Computed values

Formula & Space group & Functional & Mean density of states in a window of roughly ±0.2 eV centred on E_F [states/eV per atom] & Average v_F [10⁵ m/s] \\
\hline
Zn2PbBi & Pm & revPBE & 0.409 & 9.377 \\